SiO2 on (001)-oriented Si0.75Ge0.25 strained to match the silicon lattice, Si dangling bond (backed by two Si and one Ge, a model of the Pb1 centre) with added OH (charge 0; 0.2 Å into the amorphous SiO2 from the interface; nearest its centre are O at 0.5 Å, H at 1.0 Å and Si at 1.3 Å) in a stack by PBEsol on HSE06 geometries (remark: atoms' shifts narrowly missed their lab check; one small model of the interface; the alloy is an ordered stand-in) -> initial-state Ge 2p binding-energy shift caused by the defect (one atom 3.2 Å from the defect's centre) -0.05 eV, initial-state Si 2p binding-energy shift caused by the defect (one atom 3.2 Å from the defect's centre) 0.13 eV, initial-state O 1s binding-energy shift caused by the defect (one atom 3.3 Å from the defect's centre) 0.11 eV, initial-state Si 2p binding-energy shift caused by the defect (one atom 3.5 Å from the defect's centre, the lower in value of 2 sorts there) -0.05 eV, initial-state Si 2p binding-energy shift caused by the defect (one atom 3.5 Å from the defect's centre, the higher in value of 2 sorts there) 0.17 eV, initial-state O 1s binding-energy shift caused by the defect (one atom 3.5 Å from the defect's centre, the lower in value of 2 sorts there) -0.14 eV
HfO2/SiO2 on Si0.5Ge0.5(001) strained to Si, Si dangling bond (backed by one Ge, one O and one Si) (charge 0; spin moment 1 μB; 0.4 Å into the Si0.5Ge0.5 from the Si0.5Ge0.5/SiO2 interface at the channel's lower face; nearest its centre are Si at 0.0 Å, O at 1.6 Å and Si at 2.3 Å) in a stack by PBEsol on HSE06 geometries (remark: atoms' shifts narrowly missed their lab check; one small model of the interface; the alloy is an ordered stand-in) -> initial-state Ge 2p binding-energy shift caused by the defect (one atom 3.9 Å from the defect's centre) 0.00 eV, initial-state Si 2p binding-energy shift caused by the defect (one atom 3.9 Å from the defect's centre) 0.00 eV, initial-state Si 2p binding-energy shift caused by the defect (mean over 2 atoms 4.0 Å from the defect's centre) -0.01 eV, initial-state Ge 2p binding-energy shift caused by the defect (one atom 4.0 Å from the defect's centre) 0.00 eV, initial-state O 1s binding-energy shift caused by the defect (mean over 2 atoms 4.1 Å from the defect's centre) 0.01 eV, initial-state O 1s binding-energy shift caused by the defect (one atom 4.2 Å from the defect's centre) -0.02 eV
nitrided GeO2/Ge(001), Ge dangling bond (backed by three Ge) (charge -1; 0.5 Å into the Ge from the interface; nearest its centre are Ge at 0.0 Å, Ge at 2.5 Å and Ge at 2.5 Å) in a stack by PBEsol on HSE06 geometries (remark: atoms' shifts narrowly missed their lab check; one small model of the interface) -> initial-state Ge 2p binding-energy shift caused by the defect (one atom 0.0 Å from the defect's centre) -0.69 eV, initial-state Ge 2p binding-energy shift caused by the defect (mean over 2 atoms 2.5 Å from the defect's centre) -0.39 eV, initial-state Ge 2p binding-energy shift caused by the defect (one atom 2.6 Å from the defect's centre) -0.51 eV, initial-state O 1s binding-energy shift caused by the defect (one atom 2.9 Å from the defect's centre) -0.09 eV, initial-state Ge 2p binding-energy shift caused by the defect (one atom 3.5 Å from the defect's centre) -0.18 eV, initial-state O 1s binding-energy shift caused by the defect (one atom 3.6 Å from the defect's centre) -0.21 eV